DFT results

Task: estimate the SOGGA result for a neutral Cu vacancy (site 1 of 2) in Cu3Sn in I4/mmm (32-atom cell, Sn-rich) (remark: doubtful: it includes the strain energy of another functional's geometry).
Answer: E$_{form}$ 0.39 eV

Task: estimate the PBEsol result for a neutral vacancy on the Ag sublattice (VAg) in tetragonal Ti$_4$AgIn$_3$ intermetallic in I4/mmm (32-atom cell, chemical potentials of the pure elements).
Answer: E$_{form}$ 1.94 eV

Task: estimate the r²SCAN+SOC result for neutral H in an interstitial position (H$_{i}$) in tetragonal Sc$_2$HfRu$_3$ intermetallic in P4/mmm (24-atom cell, chemical potentials of the pure elements).
Answer: E$_{form}$ -0.81 eV

Q: What does PET-MAD-S 1.6 (machine-learned potential) give for a neutral vacancy on the Y sublattice (VY) in trigonal Mg$_3$Y$_3$PdCuAl in P3 (27-atom cell, chemical potentials of the pure elements)?
A: The E$_{form}$ is 2.68 eV.

Task: estimate the PET-MAD-S 1.6 (machine-learned potential) result for a neutral vacancy on the Ge sublattice (VGe) (next to 2 C) in orthorhombic Ge$_3$C$_2$ in Imm2 (Ge-rich environment, 30 atoms per supercell).
Answer: E$_{form}$ 1.09 eV

Task: estimate the PBEsol result for a neutral Pd-on-Mo antisite in PdMoP2 in P63/mmc (32-atom cell, from the pure elements).
Answer: E$_{form}$ 2.09 eV

Task: estimate the LDA result for a neutral vacancy on the Se sublattice (VSe) (site 7 of 7) in trigonal Ga$_4$Al$_4$TeSe$_7$ in P3m1 (48-atom cell, chemical potentials of the pure elements) (remark: doubtful: it includes the strain energy of another functional's geometry).
Answer: E$_{form}$ 3.15 eV

Task: estimate the r²SCAN+SOC result for a neutral vacancy on the Ge sublattice (VGe) (next to 1 Ge, 4 Si and 5 W) in tetragonal W$_3$MoGe$_4$Si$_4$ in P4mm (48-atom cell, chemical potentials of the pure elements) (remark: doubtful: it includes the strain energy of another functional's geometry).
Answer: E$_{form}$ 1.63 eV

Task: estimate the r²SCAN result for a neutral vacancy on the Nb sublattice (VNb) in tetragonal Sr$_3$HfNb$_2$O$_9$ (strontium hafnium niobium oxide) in P4/mmm (30-atom cell, chemical potentials of the pure elements).
Answer: E$_{form}$ 5.96 eV

Task: estimate the r²SCAN result for a neutral Ga-on-Te antisite (site 2 of 3) in Ga4Se3Te3 in Cm (30-atom cell, from the pure elements).
Answer: E$_{form}$ 1.84 eV

Task: estimate the r²SCAN result for neutral Ta on the Mo site (TaMo) (site 1 of 7) in triclinic Ta$_2$Mo$_{13}$ intermetallic in P-1 (Mo-rich environment, 30 atoms per supercell).
Answer: E$_{form}$ -0.01 eV

Q: What does SOGGA11 give for a neutral vacancy on the Se sublattice (VSe) (site 3 of 3) in monoclinic gallium(III) selenide (Ga$_2$Se$_3$) in C2/m (Ga-rich environment, 30 atoms per supercell) (remark: doubtful: it includes the strain energy of another functional's geometry)?
A: The E$_{form}$ is 0.12 eV.